Simulation summary

## BaY2O4 in Fd-3m
r2SCAN meta-GGA results
hole mass (harmonic mean over directions): 1.434 m_e

## BeCdGeO4 in I-4
r2SCAN meta-GGA results
hole mass (harmonic mean over directions): 1.920 m_e

## Na2Pb2Se3 in C2/m
DFT (PBEsol) results
hole mass (harmonic mean over directions): 0.318 m_e
shear modulus (Hill average): 11.14 GPa
Young's modulus (Hill average): 28.91 GPa
Poisson's ratio (Hill average): 0.297
longitudinal speed of sound in a polycrystal: 2.736 km/s

## MgLi2SiTe4 in I-42m
mBJ results
hole mass (harmonic mean over directions): 1.128 m_e

## GaBNAs in Amm2
optB88-vdW results
hole mass (harmonic mean over directions): 0.290 m_e

## LiKSO4 in I-4
HSE06 hybrid DFT results
remark: doubtful
hole mass (harmonic mean over directions): 6.510 m_e

## Al4N3P in Cm
DFT (PBEsol) results
remark: doubtful: the gap is so narrow that the bands may be inverted
hole mass (harmonic mean over directions): 0.387 m_e

## BaPbSnO4 in Cmcm
r2SCAN meta-GGA results
hole mass (harmonic mean over directions): 1.092 m_e

## AcScSeO6 in P312
mTASK results
hole mass (harmonic mean over directions): 1.276 m_e

## GaSeBr in P21/m
SCAN results
hole mass (harmonic mean over directions): 0.801 m_e

## In2Ga5Sb7 in R3m
MGGAC results
hole mass (harmonic mean over directions): 0.220 m_e

## LaSH in P-6m2
DFT-LDA results
hole mass (harmonic mean over directions): 0.398 m_e
shear modulus (Hill average): 56.86 GPa
Young's modulus (Hill average): 141.4 GPa
elastic constant C11: 179.0 GPa
elastic constant C12: 65.93 GPa

## AgBS2 in C2/c
PBEsol+D3(BJ) results
hole mass (harmonic mean over directions): 0.770 m_e

## Ag2HgGeS4 in I-42m
v2-sregTM results
hole mass (harmonic mean over directions): 0.242 m_e

## HfZrSiGeO8 in I-4m2
vdW-DF3-opt2 results
hole mass (harmonic mean over directions): 2.711 m_e
shear modulus (Hill average): 94.63 GPa
Young's modulus (Hill average): 247.2 GPa
elastic constant C11: 385.4 GPa
elastic constant C12: 74.71 GPa
elastic constant C13: 142.1 GPa

## Mg2PSb3 in Cmc21
r2SCAN meta-GGA results
hole mass (harmonic mean over directions): 0.175 m_e

## PbGeTeO6 in P312
DFT (PBEsol) results
hole mass (harmonic mean over directions): 0.652 m_e
shear modulus (Hill average): 50.58 GPa
Young's modulus (Hill average): 131.6 GPa
elastic constant C11: 240.8 GPa
elastic constant C12: 110.3 GPa

## Na2InSbI5Br in P1
r2SCAN meta-GGA results
hole mass (harmonic mean over directions): 0.315 m_e
highest zone-centre vibration of the computed cell: 155.5 cm⁻¹
energy of mixing from Na2InSbI6 and Na2InSbBr6 in the R3 structure: 5.031 meV/atom

## Cs2ZnMgI2Br4 in I4/mmm
r2SCAN meta-GGA results
remark: doubtful
hole mass (harmonic mean over directions): 0.939 m_e

## CdAl4As4Te in R3m
DFT-LDA results
hole mass (harmonic mean over directions): 0.324 m_e

## Ti3Pt3PbSi2 in Imm2
r2SCAN meta-GGA results
hole mass (harmonic mean over directions): 0.700 m_e

## Ca2MoSeO8 in I-4
r2SCAN meta-GGA results
remark: doubtful
hole mass (harmonic mean over directions): 3.970 m_e

## LaAgOSe in P4/nmm
DFT (PBEsol) results
hole mass (harmonic mean over directions): 0.430 m_e
shear modulus (Hill average): 38.52 GPa
Young's modulus (Hill average): 99.20 GPa
elastic constant C11: 153.1 GPa
elastic constant C12: 57.53 GPa

## PbSi5C6 in P-4m2
GFN1-xTB (tight binding) results
remark: doubtful
hole mass (harmonic mean over directions): 1.037 m_e